First-principles data

Q: What does r²SCAN give for Cd substituting for Mg in MgPt2Ga (I4/mmm) (1 in 8)?
A: The density of electronic states g(E) within roughly 0.4 eV on either side of the Fermi level is 0.243 states/eV per atom.

Task: estimate the r²SCAN result for Ni3 Si4 (R-3m).
Answer: density of electronic states g(E) within roughly 0.4 eV on either side of the Fermi level 0.299 states/eV per atom

Q: What does rVV10 give for a neutral Se self-interstitial (Se<sub>i</sub>) in Hf4 S4 Se6 Ti1 (P3m1) (45-atom host supercell)?
A: The density of electronic states g(E) within roughly 0.4 eV on either side of the Fermi level is 0.167 states/eV per atom.

Task: estimate the r2SCAN+D3(BJ) result for Se substituting for C in Ti3AlC (R-3m) (1 in 7).
Answer: density of electronic states g(E) within roughly 0.4 eV on either side of the Fermi level 0.766 states/eV per atom

Q: What does r²SCAN give for vanadium substituting for Nb in Mo1 Nb2 Ta1 W4 (Pmmm) (1/8 substitution)?
A: The density of electronic states g(E) within roughly 0.4 eV on either side of the Fermi level is 0.526 states/eV per atom.

Task: estimate the GGA-PBEsol result for Ba1 Cu1 Pt1 (P-6m2).
Answer: density of electronic states g(E) within roughly 0.4 eV on either side of the Fermi level 0.440 states/eV per atom

Q: What does vdW-DF2 give for Ge substituting for Si (Ge<sub>Si</sub>) (5-fold site) in La2 Rh4 Si3 Ti1 (C222) (1/9 substitution)?
A: The density of electronic states g(E) within roughly 0.4 eV on either side of the Fermi level is 0.719 states/eV per atom.

Q: What does r²SCAN give for neutral Sb on the P site (Sb<sub>P</sub>) in In3 P1 Sb2 (P-3m1) (24-atom host supercell)?
A: The density of electronic states g(E) within roughly 0.4 eV on either side of the Fermi level is 0.460 states/eV per atom.

Task: estimate the GGA-PBEsol result for Cu substituting for Ti (Cu<sub>Ti</sub>) in cubic TiAl<sub>3</sub> (1/8 substitution).
Answer: density of electronic states g(E) within roughly 0.4 eV on either side of the Fermi level 0.487 states/eV per atom

Q: What does r²SCAN give for Cu substituting for Ni (Cu<sub>Ni</sub>) (16-fold site) in Ni5 Ta1 (F-43m) (1/20 substitution)?
A: The density of electronic states g(E) within roughly 0.4 eV on either side of the Fermi level is 0.744 states/eV per atom.

Q: What does r²SCAN give for a neutral S monovacancy (v<sub>S</sub>) (site 1 of 4) in S4 Se4 V1 W3 (P3m1) (36-atom host supercell)?
A: The density of electronic states g(E) within roughly 0.4 eV on either side of the Fermi level is 0.113 states/eV per atom, the spin polarisation in the vicinity of the Fermi level is -39.67 %, the total spin moment m<sub>s</sub> of the cell is 2.846 Bohr magnetons and the max. atomic spin moment m<sub>s</sub> is 0.962 Bohr magnetons.

Task: estimate the WC result for a neutral Zr monovacancy (V<sub>Zr</sub>) (site 2 of 2) in N5 Nb1 Zr4 (R-3m) (30-atom host supercell).
Answer: density of electronic states g(E) within roughly 0.4 eV on either side of the Fermi level 0.319 states/eV per atom

Q: What does BEEF-vdW give for Ru substituting for Co (Ru<sub>Co</sub>) (next to 8 Co) in Co5 Fe3 (R-3m) (1/20 substitution)?
A: The density of electronic states g(E) within roughly 0.4 eV on either side of the Fermi level is 0.981 states/eV per atom, the spin polarisation in the vicinity of the Fermi level is -70.03 %, the total spin moment m<sub>s</sub> of the cell is 67.24 Bohr magnetons and the max. atomic spin moment m<sub>s</sub> is 2.770 Bohr magnetons.

Task: estimate the HSE result for Ge1 Ti2 (I4/mmm).
Answer: density of electronic states g(E) within roughly 0.4 eV on either side of the Fermi level 0.735 states/eV per atom

Q: What does AM05 give for ZrCrMo5P4 (Amm2)?
A: The density of electronic states g(E) within roughly 0.4 eV on either side of the Fermi level is 0.699 states/eV per atom, the spin polarisation in the vicinity of the Fermi level is 18.16 % and the max. atomic spin moment m<sub>s</sub> is 1.595 Bohr magnetons.

Q: What does OFR2 give for a neutral Hf monovacancy (V<sub>Hf</sub>) (next to 6 C) in C4 Hf3 N2 Zr3 (P-3m1) (36-atom host supercell)?
A: The density of electronic states g(E) within roughly 0.4 eV on either side of the Fermi level is 0.193 states/eV per atom.